First-principles data

| Compound | Case | Theory | Remark | Binding energy Eb of the cobalt 2p3/2 level with respect to the Fermi energy after calibration to one experimental line [eV] |
|---|---|---|---|---|
| bare Co(0001) surface | surface Co atom (bonded to 9 Co, and to Cl and Mo of the adsorbate; 0.2 Å above the adsorbate-free surface's top heavy atom) beside the adsorbed product of the step MoO2Cl2 → MoOCl2* + O*, at a coverage of 1.19/nm² | r2SCAN ΔSCF on r2SCAN+rVV10 geometries | its lab check passed, but had no case like this; its calibration, in a metal, may not carry over; the product may have lower forms; about the mean of a spin-split line | 778.32 |
| clean CoSi₂(111) with the surface stacking sequence Si/Co/Si | surface Co atom (bonded to 4 Si, and to N of the adsorbate; 0.7 Å above the adsorbate-free surface's top heavy atom) beside reacted N2O (split into N2 (on Co) and O (on Si)), at a coverage of 0.91/nm² | RPBE ΔSCF on r2SCAN+rVV10 geometries | its lab check passed, but had no case like this; its calibration, in a metal, may not carry over; other products may be lower | 778.26 |